Simulation summary

MACE-MPA-0 (machine-learned potential) predicts that a Zn dopant on a Cd site in Br5CdCs3 (I4/mcm) (substitution level 1/4) has a ΔE_sub of -0.24 eV. PBEsol gives neutral antisite Ga on the Y sublattice (6-fold site) in GaN3Y4 (P6_3/mmc) (vs. pure elements, 48 atoms/cell) a formation enthalpy of 4.75 eV.